compound, system, functional, remark, result
"c-HfO2 (110) slab in vacuum (Fm-3m, 8 cation layers)", 3 H2O adsorbed on each surface per 36 Å² cell, r²SCAN+rVV10, "not checked against measurements; the film left that phase as it relaxed, and what it became depends on the search; some molecules are loosely bound and turn easily; sensitive to the arrangement of H", average bond length of OH bonded to 3 cations on the surface with the lower vacuum level 2.25 Å; average Bader charge q(OH) at sites with 3 nearest-neighbour cations on the face of lower vacuum level -0.68 e; average bond length of 1-fold cation-coordinated H2O at the termination with the lower vacuum level 2.21 Å; average partial charge (Bader) on H2O attached to 1 cation on the face where the vacuum level is lower -0.01 e
Pca2_1 Hf0.5Zr0.5O2 (110) slab in vacuum (8 cation layers), "2 H2O adsorbed for every 37 Å² of each face, alternately stacked Hf and Zr planes, polar direction parallel to c", r²SCAN+rVV10, not checked against measurements; sensitive to the arrangement of H, average bond length of OH bonded to 3 cations on the surface with the higher vacuum level 2.27 Å; average Bader charge of OH bonded to 3 cations on the surface with the higher vacuum level -0.70 e